compound & system & functional & remark & log₁₀ of the forward rate constant k$_f$ (s⁻¹) at 200 °C & log₁₀ of the forward rate constant k$_f$ (s⁻¹) at 300 °C & log₁₀ of the forward rate constant k$_f$ (s⁻¹) at 400 °C & log₁₀(k_−1/s⁻¹), reverse step, per site with θ = 1 for each reacting adsorbate, T = 300 °C \\
\hline
reaction Ru(tmm)(CO)2* → Ru(tmm)(CO)* + CO* on Ru(10-11) & tmm: trimethylenemethane & harmonic transition-state theory on r²SCAN+rVV10//rev-vdW-DF2 & the same calculation in rev-vdW-DF2 missed its lab check on barriers & 9.0 & 9.9 & 10.5 & 5.8 \\